hybrid DFT (HSE06) gives Gd2S3-type Sc2O3 [Pnma] a calculated minimum direct band gap of 3.97 eV. Experimentally, Sc2O3 (Ia-3) has a band gap of 5.9 eV (single crystal).
r2SCAN+rVV10 predicts that MnO(OH)·2H<sub>2</sub>O [P2<sub>1</sub>, #4] has a mass density of 2.84 g/cm^3, an energy above the lowest-energy combination of other phases of 31 meV per atom and a cohesive energy of 3.96 eV per atom.
DFT (r2SCAN) gives LiSbO3 [R-3] a formation energy of -1.82 eV per atom.
r2SCAN+U gives MnLiOF [P3m1, #156] a largest atomic magnetic moment of 3.93 μ_B, a μ<sub>0M</sub> of 0.00 T and an energy of the lowest non-ferromagnetic order relative to the ferromagnetic state of -122 meV per magnetic atom.
hybrid DFT (HSE06) predicts that actinium oxychloride [P4/nmm, #129] has a calculated band gap E<sub>g</sub> of 5.79 eV.
DFT (PBE) predicts that cadmium metagermanate ilmenite [R-3, #148] has a formation energy of -1.41 eV per atom.
DFT (r2SCAN) predicts that ZrOsSi [Ima2] has a K<sub>0</sub> of 226 GPa.
PBEsol+DMFT at 600 K with a fixed double counting predicts that gamma2-Al<sub>8</sub>Mn<sub>5</sub> [R3m, #160] (double counting: fixed, kelvin: 600) has a magnetic-ion PDOS normalized to the total DOS at the poorer DMFT gap edge (0 when the gap is absent or determined by a wide band) of 0.0 % and a mean long-time local moment on manganese in dynamical mean-field theory of 1.9 μ_B.